With DFT-r2SCAN, we obtain for ErSnGe (Cmcm) a magnetization M of 0.98 μ_B/atom.